Compound & Case & Theory & Remark & Result \\
\hline
Magnéli phase tetratitanium heptoxide & - & rev-vdW-DF2 & open d shells are described poorly without a U; only collinear orders in a small cell were searched & total magnetic moment per formula unit 0.58 Bohr magnetons; max. atomic moment 0.20 Bohr magnetons \\
amorphous TiO$_2$ network & one H2 molecule, energetically preferred site in one glass model, centered 2.49 Å from the nearest atom of the unperturbed network, closest approach H–O at 2.33 Å, guest at rest & r2SCAN+rVV10 & a learned potential made the glass & highest harmonic frequency of the guest (host atoms fixed) 4310 cm⁻¹; rigid-host harmonic frequency ω of guest mode 2 (in descending order of frequency) 570 cm⁻¹; 3rd highest harmonic eigenfrequency of the guest with the glass immobilised 540 cm⁻¹; 4th highest harmonic vibrational wavenumber of the guest in the rigid glass 500 cm⁻¹; 5th highest harmonic vibrational wavenumber of the guest in the rigid glass 470 cm⁻¹; 6th highest harmonic vibrational wavenumber of the guest in the rigid glass 390 cm⁻¹ \\